Calculated properties

| crystal | space group | case | method | V/N [Å^3/atom] |
|---|---|---|---|---|
| O | Cmcm | at 1.5 GPa | vdW-DF-cx | 10.8 |